Simulation summary

According to rVV10, a 2D slab of Sn₂AsPCl₂ [Pm, #6] (3-layer) (remark: doubtful) has a workfunction of 4.21 eV.

At the GGA-PBE level, ZrMoP₂ [P-6m2, #187] shows an average vF of 2.700 10⁵ m/s.